With r²SCAN+rVV10, we obtain for the reaction O-Hf(NEtMe)3* + H2O → O-Hf(NEtMe)2(OH)* + HNEtMe (co-reactant's ligand exchange; following O-H* + Hf(NEtMe)4 → O-Hf(NEtMe)3* + HNEtMe; the grafted Hf is bonded to two O of the surface) on hydroxylated (1̄11) surface of monoclinic HfO₂, bearing 2.3 terminal and 2.3 bridging OH groups per square nanometre (cell cross-section 1.31 nm² parallel to the surface) a Bader charge on the reacting Hf atom in the transition state of 2.56 e, a Bader charge on the reacting N atom in the transition state of -1.24 e, a Bader charge on the reacting O atom in the transition state of -1.23 e and a Bader charge on the reacting H atom in the transition state of 0.57 e.